DFT results

Task: estimate the B3LYP-D4/C-PCM result for the 2nd TS of Ga-P scission in GaP wet etching (etchant H₃PO₄, water solvent, cluster model Ga(OH)₂(H₂O)-PH₂) (1 further explicit water, etchant at 1 mol/L, a path on which the metal first binds the new group; at this point: 2 H transfers).
Answer: distance between the central Ga and the leaving P 2.365 angstrom and modulus of the imaginary frequency ωi 1131 cm⁻¹